Computed values

With DD-PBE0 on HSE06 geometries, we obtain for the magnesium–fluorine complex (Mg_{Zr}–F_{O}) in monoclinic zirconium dioxide (charge 0, spin 1/2, on the O site with 3 Zr at a mean 2.09 Å, about C1 symmetry, nucleus: O with 2 Zr at 2.01 to 2.02 Å and 1 Mg at 2.15 Å, 2.73 Å from the atom with the most spin) (remark: this charge is never the stable one) an isotropic part of the ¹⁷O hyperfine tensor of -5.50 MHz, an A_dip(¹⁷O) (A∥ = A_iso + 2A_dip) of -6.35 MHz, a ¹⁷O quadrupole coupling constant of 1.00 MHz and a net spin within the atom's Voronoi cell of 0.035 electrons.

Calculations on La on Hf's site next to Si on Hf's site in HfO2 [Pca21] (charge 0, spin 1/2, about C1 symmetry, nucleus: O with 1 O at 2.09 Å and 3 Hf at 2.14 to 2.23 Å, with the most spin) with HSE06 hybrid DFT (remark: a lower, rearranged state exists; the electron may be partly the host's own) yield an isotropic part of the ¹⁷O hyperfine tensor of -73.6 MHz, an A_dip(¹⁷O) (A∥ = A_iso + 2A_dip) of -101 MHz, a ¹⁷O quadrupole coupling constant of -10.3 MHz, a quadrupolar asymmetry parameter η_Q of 0.22, a net spin within the atom's Voronoi cell of 0.635 electrons and a local s-channel spin population (PAW-sphere projection) of 0.013 electrons.